Formula	Symmetry	Theory	Result
silver chromium fluoride (AgCrF4)	Pmna	r2SCAN+U	zz component of the Ag electric-field-gradient tensor in its principal axis system -12.1 ×10²¹ V/m²; asymmetry parameter of the electric field gradient at Ag 0.17; zz component of the Cr electric-field-gradient tensor in its principal axis system -5.21 ×10²¹ V/m²; asymmetry parameter of the electric field gradient at Cr 0.12; magnitude of e²qQ/h at the Cr site 18.9 MHz; highest NQR transition frequency for Cr 9.48 MHz
Sr6Ni2RuO12	C2/m	r2SCAN+U	zz component of the Ni electric-field-gradient tensor in its principal axis system 0.42 ×10²¹ V/m²; asymmetry parameter of the electric field gradient at Ni 0.27; magnitude of e²qQ/h at the Ni site 1.65 MHz; highest NQR transition frequency for Ni 0.835 MHz; zz component of the Ru electric-field-gradient tensor in its principal axis system -4.82 ×10²¹ V/m²; asymmetry parameter of the electric field gradient at Ru 0.00